NbIr(100) [P4/mmm] covered by TiAl₃(001) [I4/mmm], lattice match 3 by r2SCAN+rVV10 => interfacial work of separation 4.92 J/m2, shortest nearest-neighbor distance across the interface 2.38 Å, contact potential difference -0.220 eV
AgLaOS(001) [P4/nmm] covered by Ti₂AlN(0001) [P6₃/mmc] by r2SCAN+rVV10 => shortest nearest-neighbor distance across the interface 2.37 Å, interfacial dipole 0.0770 eV